Calculated properties

- wurtzite AlN, V_N-V_Al, spin-1/2 center with charge +1 and roughly C1 symmetry: r2SCAN on HSE06 geometries net spin on all the Al atoms 0.00 electrons, net spin on all the N atoms 1.00 electrons
- α-Al2O3 (R-3c), Ge on Al's site next to interstitial H, charge -1, spin 1/2, about C3 symmetry: r2SCAN on HSE06 geometries net spin on all the Al atoms 0.01 electrons, net spin on all the Ge atoms 0.47 electrons, net spin on all the H atoms 0.06 electrons, net spin on all the O atoms 0.46 electrons